{"formula": "monoclinic ordered LiMgAl0.5Ga0.5O3", "sg": "No. 5", "xc": "GGA-PBEsol", "Debye temperature from elastic constants [K]": 846.8}
{"formula": "rhombohedral BeZn4S3Se2", "sg": "No. 160", "xc": "GGA-PBEsol", "Debye temperature from elastic constants [K]": 339.2}
{"formula": "AuAg2Sn", "sg": "I-4m2", "xc": "GGA-PBEsol", "Debye temperature from elastic constants [K]": 169.1}
{"formula": "hexagonal LuAlCO", "sg": "No. 186", "xc": "GGA-PBEsol", "Debye temperature from elastic constants [K]": 547.6}
{"formula": "kesterite Li2CuPS4", "xc": "GGA-PBEsol", "Debye temperature from elastic constants [K]": 338.1}
{"formula": "Ru3Al5", "sg": "I4mm", "xc": "GGA-PBEsol", "Debye temperature from elastic constants [K]": 505.9}
{"formula": "ScLu2TaO7", "sg": "Cmcm", "xc": "SevenNet-l3i5 (machine-learned potential)", "Debye temperature from elastic constants [K]": 453.8}
{"formula": "orthorhombic Ti3MoRu2", "sg": "No. 65", "xc": "GGA-PBEsol", "Debye temperature from elastic constants [K]": 445.3}
{"formula": "orthorhombic LaWO4", "sg": "No. 65", "xc": "r²SCAN", "Debye temperature from elastic constants [K]": 363.1}
{"formula": "trigonal ordered Mg0.5Cd0.25Zn0.25Se", "sg": "No. 156", "xc": "GGA-PBEsol", "Debye temperature from elastic constants [K]": 218.1}
{"formula": "orthorhombic Hf5Mo", "sg": "No. 65", "xc": "GGA-PBEsol", "Debye temperature from elastic constants [K]": 245.5}
{"formula": "tetragonal Hf2IrAg", "sg": "No. 123", "xc": "GGA-PBEsol", "Debye temperature from elastic constants [K]": 227.5}
{"formula": "cubic ZrRhCoAl", "sg": "No. 216", "xc": "GGA-PBEsol", "remark": "not the ground state", "Debye temperature from elastic constants [K]": 384.9}
{"formula": "Zr2GeC", "sg": "R3m", "xc": "HSE", "Debye temperature from elastic constants [K]": 493.0}
{"formula": "GaB3P2Sb2", "sg": "Cmm2", "xc": "r²SCAN", "Debye temperature from elastic constants [K]": 519.7}
{"formula": "monoclinic ordered CdS0.6Te0.4", "sg": "No. 5", "xc": "PET-OMAD-S (machine-learned potential)", "Debye temperature from elastic constants [K]": 185.3}
{"formula": "trigonal SrAl2C2", "sg": "No. 164", "xc": "GGA-PBEsol", "Debye temperature from elastic constants [K]": 701.2}
{"formula": "rhombohedral CdAl4P4Se", "sg": "No. 160", "xc": "GGA-PBEsol", "Debye temperature from elastic constants [K]": 404.1}
{"formula": "C4SiGe5", "sg": "Cm", "xc": "PET-OMat-S (machine-learned potential)", "Debye temperature from elastic constants [K]": 485.7}
{"formula": "monoclinic ordered Sc0.25In0.25Al0.5N", "sg": "No. 10", "xc": "r²SCAN", "Debye temperature from elastic constants [K]": 800.4}
{"formula": "hexagonal NaAcTe2", "sg": "No. 194", "xc": "GGA-PBEsol", "Debye temperature from elastic constants [K]": 128.1}
{"formula": "trigonal SrZnO2 (strontium zinc oxide)", "sg": "No. 152", "xc": "HSE", "Debye temperature from elastic constants [K]": 352.2}
{"formula": "trigonal SnSbAsO6", "sg": "No. 149", "xc": "GGA-PBEsol", "Debye temperature from elastic constants [K]": 404.4}
{"formula": "orthorhombic PtNiB2", "sg": "No. 31", "xc": "GGA-PBEsol", "Debye temperature from elastic constants [K]": 360.4}
{"formula": "orthorhombic Na2Pd3", "sg": "No. 71", "xc": "r²SCAN", "Debye temperature from elastic constants [K]": 194.6}
{"formula": "orthorhombic ordered InP0.8Sb0.2", "sg": "No. 44", "xc": "PET-MAD-S 1.6 (machine-learned potential)", "Debye temperature from elastic constants [K]": 261.0}
{"formula": "tetragonal Cu2ZnCl4", "sg": "No. 121", "xc": "GGA-PBEsol", "Debye temperature from elastic constants [K]": 201.1}
{"formula": "Rb2K2BeP2", "sg": "R-3m", "xc": "GGA-PBEsol", "Debye temperature from elastic constants [K]": 185.2}
{"formula": "monoclinic Ta2NbMo5", "sg": "No. 12", "xc": "HSE", "Debye temperature from elastic constants [K]": 345.5}
{"formula": "tetragonal BeCdSi2As4", "sg": "No. 82", "xc": "GGA-PBEsol", "Debye temperature from elastic constants [K]": 360.9}
{"formula": "rhombohedral V2SbS", "sg": "No. 160", "xc": "GGA-PBEsol", "Debye temperature from elastic constants [K]": 337.6}
{"formula": "orthorhombic Sr2Mg2HfScAu4", "sg": "No. 21", "xc": "HSE", "Debye temperature from elastic constants [K]": 168.4}